{"formula": "NiRuY2", "sg": "P4/mmm", "case": "La substitutional on Y, sublattice concentration 1/16", "xc": "HSE12s", "electronic density of states near the Fermi level (within about 0.4 eV) [states/eV per atom]": 0.345}
{"formula": "Al5Co2", "sg": "P63/mmc", "case": "Sn substitutional on Al (next to 6 Al and 6 Co), sublattice concentration 1/20", "xc": "GGA-PBEsol", "electronic density of states near the Fermi level (within about 0.4 eV) [states/eV per atom]": 0.300}
{"formula": "HfN6Ta5", "sg": "P-3m1", "xc": "HSE03", "electronic density of states near the Fermi level (within about 0.4 eV) [states/eV per atom]": 0.255}
{"formula": "hexagonal O3W", "sg": "P6/mmm", "case": "Ag substitutional on W, sublattice concentration 1/6", "xc": "WC", "remark": "doubtful: it includes the strain energy of another functional's geometry", "energy of substitution [eV]": 12.66}
{"formula": "AgIn2Sr", "sg": "R-3m", "xc": "HSE06", "computed band gap [eV]": 0.00}
{"formula": "AlGa3O8Si", "sg": "Cm", "case": "S substitutional on O (site 2 of 8), sublattice concentration 1/16", "xc": "PBE0", "computed largest Eg near the Fermi energy [eV]": 4.679, "computed energy separation between the highest filled and lowest empty states [eV]": 4.679}
{"formula": "AlLa2Pt", "sg": "R3m", "case": "(11-20) surface, thickness t = 9.1 Å", "xc": "r²SCAN", "electronic density of states near the Fermi level (within about 0.2 eV) [states/eV per atom]": 0.902}
{"formula": "FeNb3Zr2", "sg": "R-3m", "case": "Ru substitutional on Fe, sublattice concentration 1/4", "xc": "HSE06", "remark": "doubtful: it includes the strain energy of another functional's geometry", "energy of substitution [eV]": -2.60}